First-principles data

crystal & symmetry & case & theory & result & observed \\
\hline
Pd3Ru & Pm-3m, cubic & - & r²SCAN & Poisson's ratio (Hill average) 0.318; longitudinal speed of sound in a polycrystal 5.367 km/s; transverse speed of sound in a polycrystal 2.772 km/s; elastic Debye temperature 378.3 K & - \\
HfO2 & Fm-3m & on the lattice of NpO2 & rVV10+U & Poisson's ratio (Hill average) 0.288 & unstrained HfO2 (phase not stated): Poisson's ratio 0.2 \\
SnSrS3 & Pm-3m, cubic & - & r²SCAN & Poisson's ratio (Hill average) 0.279; longitudinal speed of sound in a polycrystal 5.142 km/s; transverse speed of sound in a polycrystal 2.847 km/s; elastic Debye temperature 322.6 K & - \\
TiBaSe3 & Pm-3m, cubic & - & r²SCAN & Poisson's ratio (Hill average) 0.304; longitudinal speed of sound in a polycrystal 4.413 km/s; transverse speed of sound in a polycrystal 2.342 km/s; elastic Debye temperature 263.6 K & - \\